DFT-r2SCAN predicts that rhombohedral PtRh₃Mn₄ [R3̄m, #166] has a formation energy of -0.52 eV per atom.

r2SCAN+U predicts that rhombohedral Ho₃CeK₄O₈ [R3̄m, #166] has an energy above hull of 12 meV/atom, a density of 5.85 g/cm³ and a net moment without the 4f moments of Ho of 1 μB per formula unit.

r2SCAN+U predicts that Mg2NiSbO6 [P21/m] has a mean electron effective mass of 1.30 electron masses.

DFT-r2SCAN predicts that hexagonal Fe₆Sc₂Ge₃ [P6̄2m, #189] has a largest spin moment within a sphere of 2.66 μB.

r2SCAN+rVV10 gives cubic ScCuCs₂Cl₆ [Fm3̄m, #225] a volume of 25.7 Å³ per atom.

DFT-r2SCAN gives orthorhombic InCo₂Y₂ [Cmmm, #65] a volume of 21.1 Å³ per atom.

DFT-r2SCAN predicts that tetragonal MgTb₂Ge₂ [P4/mbm, #127] has a unscreened plasma energy of free electrons of 2.68 eV, a least unscreened plasma energy over polarisations of 2.34 eV, a lowest plasmon of 14.77 eV, a sunlight absorbed by an opaque piece of 53 %, a daylight through a 10 nm film of 23 % and a width of hyperbolic range of 0.00 eV.

DFT-HSE06 gives RbCaPSe4 [P21/m] a calculated least direct gap of 2.62 eV and a calculated band gap with spin-orbit coupling of 2.50 eV.

r2SCAN shifted to the HSE06 gap predicts that monoclinic PuCr₂Na₂S₆ [C2/m, #12] has a refractive index at long wavelengths of 2.49, an electronic permittivity of 6.21, a refractive index at 589 nm of 2.79, a birefringence at long wavelengths of 0.353, a birefringence at 589 nm of 0.595 and an onset of direct absorption at 1 per μm of 2.20 eV.

DFT-r2SCAN predicts that SrIrAl11 [C2/m] has a volume of 17.3 Å³ per atom.

DFT-r2SCAN gives Y3In2Ga2 [C2/m] a plasma frequency of 3.47 eV, a rms Fermi velocity of 4.23 ×10⁵ m/s, a resistivity times mean free path of 18.8 ×10⁻¹⁶ Ω m², a lowest plasma frequency of 2.73 eV, a highest plasma frequency of 4.01 eV and a resistivity times mean free path along best axis of 15.2 ×10⁻¹⁶ Ω m².

r2SCAN+U gives monoclinic RbNpS₂O₈ [P2₁/c, #14] a mean Bader basin volume (Rb) of 25.8 Å³, a mean Bader basin volume (Np) of 18.1 Å³, a mean Bader basin volume (S) of 3.4 Å³ and a mean Bader basin volume (O) of 15.3 Å³.